We ran DFT (r2SCAN) on Ni10Si3O16 (R-3m) and found that its cell volume per atom is 9.3 Å^3/atom.